First-principles data

the study of a defect (r2SCAN+rVV10, against HSE06's band edges) run on RbNa₂Bi (Pmmn, no. 59), Gaᵢ center finished: defect formation energy at mid-gap under the most favorable growth conditions = 0.84 eV, interstitial formation energy at mid-gap (elemental reference) = 0.69 eV
the study of a defect (r2SCAN, against HSE06's band edges) run on In3Ga5O12 (Ia-3d), interstitial Cu finished: defect formation energy at mid-gap under the most favorable growth conditions = 1.23 eV, mid-gap formation enthalpy ΔHf of the Cu interstitial (Δμ_Cu = 0 relative to the element) = 1.23 eV
the study of a defect (r2SCAN+rVV10, against HSE06's band edges) run on AgMg₂InTe₄ (I-42m, no. 121), Si_Te center finished: defect formation energy at mid-gap under the most favorable growth conditions = 3.12 eV
the study of a defect (r2SCAN, against HSE06's band edges) run on LaBiO₃ (R3c, no. 161), Niᵢ center finished: defect formation energy at mid-gap under the most favorable growth conditions = 2.00 eV, interstitial formation energy at mid-gap (elemental reference) = 1.96 eV